DFT results

Within r2SCAN+rVV10, SiTe (space group Cmc21) (-0.75% uniaxial strain along [001]) is found to have a mean transverse strain of 0.086 %.

Within r²SCAN, ordered Sn0.5Si0.125Ge0.375 (space group R3m, rhombohedral) (+1.5% [0001] uniaxial strain) is found to have a mean transverse strain of -0.307 %.

Within PBEsol, Mn2CrGeS6 (space group R3, rhombohedral) (+4.5% [0001] uniaxial strain) is found to have a mean transverse strain of -1.272 %.

Within PBEsol, Pd6NiBi (space group P4/mmm, tetragonal) (+1% [001] uniaxial strain) is found to have a mean transverse strain of -0.433 %.

1T-NbSe2 (space group P-3m1, trigonal) (-2.4% [11-20] uniaxial strain) was studied in r2SCAN+D3(BJ), where its mean transverse strain equals 0.545 %.

Ag3Au3O4 (space group R-3m) (+1.2% uniaxial strain along [0001]) was studied in r²SCAN, where its mean transverse strain equals -0.312 %.

Within r²SCAN, Ba2TaO4 (space group I4/mmm, tetragonal) (-0.8% [001] uniaxial strain) is found to have a mean transverse strain of 0.174 %.

Sn2GePb (space group I-42d, tetragonal) (-0.75% [001] uniaxial strain) was studied in r²SCAN, where its mean transverse strain equals 0.248 %.